Within DFT-r2SCAN, Rh4ZnIn3 [P4/mmm] is found to have a lightness in the CIE L*a*b* color space of 77, a color coordinate a* of -1, a CIELAB b* (+ yellow, − blue) of 3 and a CIE 1976 a,b chroma of 3.
Al3C [R-3m] was studied in DFT-r2SCAN, where its lightness in the CIE L*a*b* color space equals 82, its color coordinate a* equals -1, its CIELAB b* (+ yellow, − blue) equals 1 and its CIE 1976 a,b chroma equals 2.
Within DFT-r2SCAN, Au2GeSb [R-3m] is found to have a lightness in the CIE L*a*b* color space of 91, a color coordinate a* of 1, a CIELAB b* (+ yellow, − blue) of -1 and a CIE 1976 a,b chroma of 1.
Within DFT-r2SCAN, PdYGe2 [R-3m] is found to have a lightness in the CIE L*a*b* color space of 75, a color coordinate a* of 1, a CIELAB b* (+ yellow, − blue) of 1 and a CIE 1976 a,b chroma of 2.
Within DFT-r2SCAN, Dy2PtAl6Si4 [R-3m] is found to have a lightness in the CIE L*a*b* color space of 78, a color coordinate a* of 0.00, a CIELAB b* (+ yellow, − blue) of 7 and a CIE 1976 a,b chroma of 7.
Within DFT-r2SCAN, Sc2NiSn [P21/m] is found to have a lightness in the CIE L*a*b* color space of 75, a color coordinate a* of 2, a CIELAB b* (+ yellow, − blue) of 3 and a CIE 1976 a,b chroma of 3.
Within DFT-r2SCAN, Mg4Al3 [C2/m] is found to have a lightness in the CIE L*a*b* color space of 95, a color coordinate a* of 0.00, a CIELAB b* (+ yellow, − blue) of -1 and a CIE 1976 a,b chroma of 1.
PdAuGa2 [C2/m] was studied in DFT-r2SCAN, where its lightness in the CIE L*a*b* color space equals 79, its color coordinate a* equals 4, its CIELAB b* (+ yellow, − blue) equals 5 and its CIE 1976 a,b chroma equals 6.
Within DFT-r2SCAN, AgZn3 [Pmmn] is found to have a lightness in the CIE L*a*b* color space of 84, a color coordinate a* of -1, a CIELAB b* (+ yellow, − blue) of -6 and a CIE 1976 a,b chroma of 6.
Sn3Au4Ag2 [C2/m] was studied in DFT-r2SCAN, where its lightness in the CIE L*a*b* color space equals 85, its color coordinate a* equals 3, its CIELAB b* (+ yellow, − blue) equals 3 and its CIE 1976 a,b chroma equals 4.
Within DFT-r2SCAN, ordered IrSn0.5Si0.5 [Pmmn] is found to have a lightness in the CIE L*a*b* color space of 76, a color coordinate a* of 0.00, a CIELAB b* (+ yellow, − blue) of 3 and a CIE 1976 a,b chroma of 3.
Within DFT-r2SCAN, NbNi2Zn [Fm-3m] is found to have a lightness in the CIE L*a*b* color space of 78, a color coordinate a* of 1, a CIELAB b* (+ yellow, − blue) of 3 and a CIE 1976 a,b chroma of 3.
La5Se6 [C2/m] was studied in r2SCAN+rVV10, where its lightness in the CIE L*a*b* color space equals 46, its color coordinate a* equals -6, its CIELAB b* (+ yellow, − blue) equals 3 and its CIE 1976 a,b chroma equals 7.
HfZrCuIn [P4mm] was studied in DFT-r2SCAN, where its lightness in the CIE L*a*b* color space equals 75, its color coordinate a* equals 2, its CIELAB b* (+ yellow, − blue) equals 5 and its CIE 1976 a,b chroma equals 6.
Bi3SbAs4 [Pm-3m] was studied in r2SCAN+rVV10, where its lightness in the CIE L*a*b* color space equals 97, its color coordinate a* equals 0.00, its CIELAB b* (+ yellow, − blue) equals 0.00 and its CIE 1976 a,b chroma equals 0.00.
BaGeSi [Pmmm] was studied in DFT-r2SCAN, where its lightness in the CIE L*a*b* color space equals 67, its color coordinate a* equals -1, its CIELAB b* (+ yellow, − blue) equals -6 and its CIE 1976 a,b chroma equals 6.
Within DFT-r2SCAN, Ga3Cu2La2 [C2/m] is found to have a lightness in the CIE L*a*b* color space of 80, a color coordinate a* of -1, a CIELAB b* (+ yellow, − blue) of 0.00 and a CIE 1976 a,b chroma of 1.
Al6Ga2Co [Immm] was studied in DFT-r2SCAN, where its lightness in the CIE L*a*b* color space equals 80, its color coordinate a* equals -2, its CIELAB b* (+ yellow, − blue) equals -8 and its CIE 1976 a,b chroma equals 8.
CaNi2In9 [P6/mmm] was studied in DFT-r2SCAN, where its lightness in the CIE L*a*b* color space equals 86, its color coordinate a* equals 2, its CIELAB b* (+ yellow, − blue) equals 1 and its CIE 1976 a,b chroma equals 2.
CaPt2AlSn [P4/nmm] was studied in DFT-r2SCAN, where its lightness in the CIE L*a*b* color space equals 83, its color coordinate a* equals 1, its CIELAB b* (+ yellow, − blue) equals 19 and its CIE 1976 a,b chroma equals 19.
Zn2Rh4HfGe [P4/mmm] was studied in DFT-r2SCAN, where its lightness in the CIE L*a*b* color space equals 77, its color coordinate a* equals -4, its CIELAB b* (+ yellow, − blue) equals 1 and its CIE 1976 a,b chroma equals 5.
In2Pt9Ta [P4/mmm] was studied in DFT-r2SCAN, where its lightness in the CIE L*a*b* color space equals 84, its color coordinate a* equals -4, its CIELAB b* (+ yellow, − blue) equals 2 and its CIE 1976 a,b chroma equals 4.
Within DFT-r2SCAN, MoTa5 [P2/m] is found to have a lightness in the CIE L*a*b* color space of 76, a color coordinate a* of 1, a CIELAB b* (+ yellow, − blue) of -1 and a CIE 1976 a,b chroma of 1.
In2AsSe [P4/mmm] was studied in DFT-r2SCAN, where its lightness in the CIE L*a*b* color space equals 71, its color coordinate a* equals 1, its CIELAB b* (+ yellow, − blue) equals -10 and its CIE 1976 a,b chroma equals 10.
Within DFT-r2SCAN, Sr3Cu2Ga9 [Immm] is found to have a lightness in the CIE L*a*b* color space of 82, a color coordinate a* of 0.00, a CIELAB b* (+ yellow, − blue) of -1 and a CIE 1976 a,b chroma of 1.
Ta3Si [Pnma] was studied in DFT-r2SCAN, where its lightness in the CIE L*a*b* color space equals 78, its color coordinate a* equals -1, its CIELAB b* (+ yellow, − blue) equals 2 and its CIE 1976 a,b chroma equals 2.
AgPd4La2As3 [P-4m2] was studied in DFT-r2SCAN, where its lightness in the CIE L*a*b* color space equals 72, its color coordinate a* equals 2, its CIELAB b* (+ yellow, − blue) equals -2 and its CIE 1976 a,b chroma equals 2.
Rh4Ir5 [Immm] was studied in DFT-r2SCAN, where its lightness in the CIE L*a*b* color space equals 91, its color coordinate a* equals -1, its CIELAB b* (+ yellow, − blue) equals 1 and its CIE 1976 a,b chroma equals 1.
Within DFT-r2SCAN, GaNi4Ca [Cmmm] is found to have a lightness in the CIE L*a*b* color space of 82, a color coordinate a* of 0.00, a CIELAB b* (+ yellow, − blue) of 5 and a CIE 1976 a,b chroma of 5.
Al4NiLu [Cmcm] was studied in DFT-r2SCAN, where its lightness in the CIE L*a*b* color space equals 81, its color coordinate a* equals -1, its CIELAB b* (+ yellow, − blue) equals -1 and its CIE 1976 a,b chroma equals 1.
Within r2SCAN+rVV10, PdTe2 [Cmce] is found to have a lightness in the CIE L*a*b* color space of 86, a color coordinate a* of -1, a CIELAB b* (+ yellow, − blue) of 3 and a CIE 1976 a,b chroma of 3.
Ba4BiAs2 [I-42d] was studied in r2SCAN+rVV10, where its lightness in the CIE L*a*b* color space equals 65, its color coordinate a* equals -3, its CIELAB b* (+ yellow, − blue) equals 3 and its CIE 1976 a,b chroma equals 4.